Task: estimate the DFT (r2SCAN) result for Be<sub>15</sub>CoO<sub>16</sub> in Cm (remark: the magnetic order is undecided).
Answer: net magnetic moment μ 0.09 μ_B/atom